Simulation summary

Compound, Symmetry, System, Method, Remark, Result
MgZr₂Pt₉, P4/mmm, -, DFT-PBEsol, without LO-TO splitting, highest phonon wavenumber at q = 0 (without LO–TO splitting) 289 1/cm
pseudobrookite-type Al₂TiO₅, -, +2% axial strain along [001] at fixed cross-section, DFT-PBEsol, -, calculated electronic band gap 3.0 eV